Simulation summary

intermetallic Cr8Co (space group C2/m, No. 12); r2SCAN meta-GGA; density of states within about 0.4 eV of the Fermi level: 0.799 states/eV per atom; spin polarisation near the Fermi level: 13.64 %; largest spin moment on one atom: 1.695 μB
intermetallic W2ReMoSn2 (space group Cmcm, No. 63); HSE06 hybrid DFT (remark: doubtful: it includes the strain energy of another functional's geometry); energy of mixing from WMoSn and WReSn in the I4/mmm structure: -12.05 meV/atom
strontium zinc oxide (SrZnO2) (space group R-3m, No. 166), (11-20) facet, 7.6 Å film; EV93; electron affinity: 1.86 eV
tantalum niobium tungsten carbide (Ta2NbWC4) (space group P4mm, No. 99), (110) facet, 6.6 Å film; r2SCAN meta-GGA; mean distance to the nearest neighbour: 2.133 Å; distance between the film's outermost nuclei: 4.642 Å; shortest distance between two atoms: 2.007 Å
epsilon-Fe5Al8, Ga dopant on an Al site (12-fold site), 1 in 16; HISS; density of states within about 0.4 eV of the Fermi level: 0.259 states/eV per atom; spin polarisation near the Fermi level: -1.97 %; net spin moment of the cell: 24.72 μB; largest spin moment on one atom: 2.899 μB
W4MoS6Te4 (space group Cm, No. 8), nanosheet, 2 layers; r2SCAN+D3(BJ); cleavage energy: 0.46 J/m²
nickel bismuth selenide (Ni3Bi2Se2) (space group I213, No. 199); r2SCAN+SOC; density of states within about 0.4 eV of the Fermi level: 0.397 states/eV per atom
In2Te, (110) film, about 12 Å thick; r2SCAN meta-GGA; work function: 4.24 eV
YScAlInN4 (space group P2/m, No. 10); HSE06 hybrid DFT; theoretical band gap: 2.60 eV
nickel gallium selenide (Ni5GaSe2), neutral Se-site vacancy in a sheet, 32-atom cell; r2SCAN meta-GGA; height between the outermost atoms: 6.444 Å; mean outward shift of the defect site's first shell of neighbours: -0.017 Å; largest shift of a host atom: 0.045 Å
(001)-oriented intermetallic FePd3Au surface (space group C2/c, No. 15), 9.0 Å film; r2SCAN meta-GGA; surface energy: 1.41 J/m²
palladium indium oxide (Pd2InO4) (space group I41/a, No. 88), neutral Pd-site vacancy, 28-atom cell, from the pure elements; mBEEF (remark: doubtful: it includes the strain energy of another functional's geometry); formation energy: 4.37 eV
yttrium indium vanadium oxide (YInV2O8) (space group I-4m2, No. 119), (100) facet, 3.5 Å film; r2SCAN meta-GGA; surface energy: 0.72 J/m²
Cd4ZnSeTe4 (space group I-4m2), neutral Cd-on-Te antisite (next to 2 Cd and 2 Zn), 30-atom cell; LAK (remark: doubtful); theoretical widest gap near the Fermi level: 0.612 eV
indium selenide (InSe) (space group Pmmn, No. 59); DFT-LDA; density of states within about 0.4 eV of the Fermi level: 0.187 states/eV per atom
copper titanium germanide (CuTiGe) (space group P63mc, No. 186), neutral Cu-site vacancy, 36-atom cell; HSE06 hybrid DFT; density of states within about 0.4 eV of the Fermi level: 0.299 states/eV per atom
(100)-oriented intermetallic TaNbPd surface (space group P4/nmm, No. 129), 6.5 Å film; DFT (PBEsol); density of states within about 0.2 eV of the Fermi level: 1.200 states/eV per atom
(010)-oriented ordered In0.5Ga0.5P surface (space group Cm, No. 8), 4.0 Å film; HISS; theoretical band gap: 2.76 eV; vs expt.: bulk In0.5Ga0.5P (phase not stated): band gap = 1.86 eV (lattice-matched to GaAs; varies with ordering)
Zr3NbC2N2 (space group R-3m), (11-20) surface, 6.4 Å film; DFT (PBEsol); surface energy: 3.19 J/m²
intermetallic MgPd9Cu2 (space group P4/mmm, No. 123), neutral Cu-site vacancy, 48-atom cell, from the pure elements; r2SCAN meta-GGA; formation energy: 1.44 eV
intermetallic CoAl11 (space group P-3m1, No. 164); r2SCAN meta-GGA; density of states within about 0.4 eV of the Fermi level: 0.419 states/eV per atom; spin polarisation near the Fermi level: -12.88 %; largest spin moment on one atom: 1.067 μB
(110)-oriented intermetallic RuFeRhGa surface (space group F-43m, No. 216), 4.2 Å film; PBEsol+DMFT; largest lasting moment of a d shell in the paramagnet: 2.677 μB; largest instantaneous moment of a d shell: 2.889 μB
LiCu2TaSe2S2 (space group P2, No. 3); WC; volume: 23.7 Å³ per atom
(001)-oriented intermetallic CrAl2 surface (space group I41/amd, No. 141), 17.3 Å film; HISS; theoretical band gap: 0.00 eV